Calculated properties

Within r²SCAN, AlGe₃Pd₄Y₂ in P4̄m2 is found to have an electrons per atom (filled shells, Y 4d) of 2.0, a band centre from the Fermi level (filled shells, Y 4d) of -2.41 eV, an electrons per atom (filled shells, Pd 4d) of 9.3, a band centre from the Fermi level (filled shells, Pd 4d) of -3.84 eV, an electrons per atom (filled shells, Al 3p) of 2.2 and a band centre from the Fermi level (filled shells, Al 3p) of -3.41 eV.

La3HfPd12 in P4/mmm was studied in r²SCAN, where its electrons per atom (filled shells, Pd 4d) equals 9.3 and its band centre from the Fermi level (filled shells, Pd 4d) equals -2.91 eV.

BaK₂Pb₄ in C2/c was studied in r²SCAN, where its electrons per atom (filled shells, Pb 6p) equals 2.9 and its band centre from the Fermi level (filled shells, Pb 6p) equals -1.71 eV.

B₃Ba₃CrO₉ in R3̄ was studied in r2SCAN+U, where its electrons per atom (filled shells, O 2p) equals 5.1 and its band centre from the valence band top (filled shells, O 2p) equals -3.03 eV.

Rb2PdSe2 in Immm was studied in r2SCAN+rVV10, where its electrons per atom (filled shells, Rb 4p) equals 6.0, its band centre from the valence band top (filled shells, Rb 4p) equals -11.15 eV, its electrons per atom (filled shells, Pd 4d) equals 9.1, its band centre from the valence band top (filled shells, Pd 4d) equals -2.24 eV, its electrons per atom (filled shells, Se 4p) equals 4.9 and its band centre from the valence band top (filled shells, Se 4p) equals -2.06 eV.

Al₃B₄HoO₁₂ in R32 was studied in r²SCAN, where its electrons per atom (filled shells, Ho 5d) equals 1.1, its band centre from the valence band top (filled shells, Ho 5d) equals -3.15 eV, its electrons per atom (filled shells, Al 3p) equals 0.7, its band centre from the valence band top (filled shells, Al 3p) equals -4.46 eV, its electrons per atom (filled shells, B 2p) equals 1.0 and its band centre from the valence band top (filled shells, B 2p) equals -4.72 eV.

Within r²SCAN, Mg2PtCu in P4/mmm is found to have an electrons per atom (filled shells, Pt 5d) of 9.4, a band centre from the Fermi level (filled shells, Pt 5d) of -3.49 eV, an electrons per atom (filled shells, Cu 3d) of 9.9 and a band centre from the Fermi level (filled shells, Cu 3d) of -3.13 eV.

Within r2SCAN+rVV10, Se₆SnTl₂Zr₂ in C2/m is found to have an electrons per atom (filled shells, Sn 5p) of 1.7, an electrons per atom (filled shells, Se 4p) of 4.6 and a band centre from the valence band top (filled shells, Se 4p) of -2.76 eV.

Cs₂Li₂NpTe₄ in C2/m was studied in r2SCAN+rVV10, where its electrons per atom (filled shells, Cs 5p) equals 6.0, its band centre from the valence band top (filled shells, Cs 5p) equals -8.27 eV, its electrons per atom (filled shells, Np 6d) equals 2.3, its electrons per atom (filled shells, Np 5f) equals 4.0, its band centre from the valence band top (filled shells, Np 5f) equals -0.83 eV and its electrons per atom (filled shells, Te 5s) equals 1.7.

AsBr₄P₃Sr₈ in R3̄m was studied in r2SCAN+rVV10, where its electrons per atom (filled shells, Br 4p) equals 5.7 and its band centre from the valence band top (filled shells, Br 4p) equals -4.47 eV.

Within r²SCAN, AcO₄P in P2₁/c is found to have an electrons per atom (filled shells, Ac 6d) of 1.0, a band centre from the valence band top (filled shells, Ac 6d) of -3.09 eV, an electrons per atom (filled shells, Ac 5f) of 0.4, a band centre from the valence band top (filled shells, Ac 5f) of -2.48 eV, an electrons per atom (filled shells, P 3p) of 1.0 and a band centre from the valence band top (filled shells, P 3p) of -4.70 eV.

CdCl₃Cs₂F in Immm was studied in r2SCAN+rVV10, where its electrons per atom (filled shells, F 2p) equals 5.8 and its band centre from the valence band top (filled shells, F 2p) equals -1.57 eV.

Within r²SCAN, Ca₂NiRh₃Sb₄ in P4̄m2 is found to have an electrons per atom (filled shells, Sb 5p) of 3.6 and a band centre from the Fermi level (filled shells, Sb 5p) of -3.81 eV.

KTl2TaCl8 in P-1 was studied in r2SCAN+rVV10, where its electrons per atom (filled shells, K 3p) equals 6.0, its band centre from the valence band top (filled shells, K 3p) equals -12.23 eV, its electrons per atom (filled shells, Tl 6s) equals 1.9, its band centre from the valence band top (filled shells, Tl 6s) equals -3.12 eV, its electrons per atom (filled shells, Tl 6p) equals 0.8 and its electrons per atom (filled shells, Ta 5d) equals 3.2.

Ga₂PdY₅ in Pbam was studied in r²SCAN, where its electrons per atom (filled shells, Y 4d) equals 1.9, its band centre from the Fermi level (filled shells, Y 4d) equals -1.62 eV, its electrons per atom (filled shells, Pd 4d) equals 9.2, its band centre from the Fermi level (filled shells, Pd 4d) equals -3.85 eV, its electrons per atom (filled shells, Ga 4s) equals 1.2 and its band centre from the Fermi level (filled shells, Ga 4s) equals -6.09 eV.

NiYZn₂ in Cmcm was studied in r²SCAN, where its electrons per atom (filled shells, Y 4d) equals 2.4, its band centre from the Fermi level (filled shells, Y 4d) equals -2.24 eV, its electrons per atom (filled shells, Ni 3d) equals 9.0, its band centre from the Fermi level (filled shells, Ni 3d) equals -1.82 eV, its electrons per atom (filled shells, Zn 3d) equals 10 and its band centre from the Fermi level (filled shells, Zn 3d) equals -7.36 eV.